Calculations on Ag2HgGeS4 (I-42m) with r²SCAN yield a bulk modulus B of 61 GPa.

With r²SCAN, we obtain for Ca2ScInO (P4/mmm) a 2p-projected electron count per O site in the occupied bands of 5.2 and a normalized first moment of the occupied O 2p projected density of states about E_F of -5.59 eV.